metathesis reaction ScBr<sub>3</sub> + AlH(CH<sub>3</sub>)<sub>2</sub> → ScHBr<sub>2</sub> + Al(CH<sub>3</sub>)<sub>2</sub>Br in the gas phase by collision-limit rate theory on PW6B95-D3(BJ)//ωB97X-D3(BJ) (remark: not checked against measurements; no saddle was found, and the real rate may be far lower; the pair may be trapped as a complex) → upper bound on log10(k<sub>∞</sub>/cm³ molecule⁻¹ s⁻¹) at 100 °C -16.1, upper bound on log10(k<sub>∞</sub>/cm³ molecule⁻¹ s⁻¹) at 200 °C -14.5, upper bound on log10(k<sub>∞</sub>/cm³ molecule⁻¹ s⁻¹) at 300 °C -13.4, upper bound on log10(k<sub>∞</sub>/cm³ molecule⁻¹ s⁻¹) at 400 °C -12.6